First-principles data

harmonic transition-state theory on rev-vdW-DF2 predicts that CH3C* dissociation into CH3* and C* on Ru(0001) (remark: this method missed its lab check on barriers; a stray imaginary mode, so a lower structure may lie near) has a base-10 logarithm of the forward reaction rate constant in s⁻¹ at 200 °C of -1.9, a base-10 logarithm of the forward reaction rate constant in s⁻¹ at 300 °C of 0.7, a base-10 logarithm of the forward reaction rate constant in s⁻¹ at 400 °C of 2.5 and a base-10 logarithm of the per-site reverse rate constant in s⁻¹ at 300 °C and unit coverages of 3.1.
harmonic transition-state theory on optB88-vdW//rev-vdW-DF2 predicts that the reaction CH3CCCCH* → CH2CCCCH* + H* on Mo(110) (remark: the same calculation in rev-vdW-DF2 missed its lab check on barriers) has a base-10 logarithm of the forward reaction rate constant in s⁻¹ at 200 °C of 6.9, a base-10 logarithm of the forward reaction rate constant in s⁻¹ at 300 °C of 7.9, a base-10 logarithm of the forward reaction rate constant in s⁻¹ at 400 °C of 8.7, a base-10 logarithm of the per-site reverse rate constant in s⁻¹ at 300 °C and unit coverages of 7.5 and a log10 of the probability of reaction per surface impingement from the gas at 300 °C of 0.0.